PBE run on ordered Mg0.25Cd0.75S [#11], Te at the S position (TeS) (next to 6 Cd), 1-in-16 replacement (remark: doubtful: it includes the strain energy of another functional's geometry) finished: substitution energy = 0.92 eV
HSEsol run on barium hydride (001) surface [#62], t_film = 7.8 Å finished: electron affinity = 0.85 eV
MACE-MPA-0 (machine-learned potential) run on ordered Hf0.5Zr0.5Se2 (11-20) surface [#166], t_film = 7.4 Å finished: surface energy = 0.38 J/m²
PBEsol0 run on Br3 Cs2 F3 In2 [#160] finished: calculated band gap = 3.92 eV
LDA run on ordered PtGe0.5Si0.5, (100) slab, thickness: approx. 7 Å, indexing: ordered cell, substitution: Pb for outermost Ge finished: work function = 4.67 eV
HSEsol run on Co2 La2 O3 Se2 (100) surface [#139], t_film = 4.0 Å (remark: not the ground state) finished: net moment = 0.53 μB per atom
r2SCAN run on titanium monoselenide (001) surface [#62], t_film = 12.3 Å finished: work function = 3.96 eV
PBEsol run on Ag1 Au1 O4 Y2 [#187], Sn at the Y position (SnY), 1-in-8 replacement finished: substitution energy = 6.11 eV
SevenNet-0 (machine-learned potential) run on F1 Ta2 [#69], S at the F position (SF), 1-in-12 replacement (remark: doubtful: it relaxed to a cell whose proportions differ from the given one's by over 8%) finished: substitution energy = 2.50 eV
PBE+D3(BJ) run on Bi2 Se1 Te2 [#166], nanosheet, number of layers: 1 finished: electron affinity = 4.44 eV
HSE06 run on half-Heusler YNiBi [F-43m], neutral Ni-on-Y antisite, 24-atom cell finished: net spin moment of the cell = 3 μB, largest spin moment on one atom = 1.076 μB
MACE-MPA-0 (machine-learned potential) run on Al2 Co1 Zr6 [#189] finished: volume = 20.0 Å³ per atom